DFT results

1. cubic BeNi (Pm3̄m): r2SCAN with the RPA's correction mean formation energy of a set of vacancies (RPA-corrected) 1.08 eV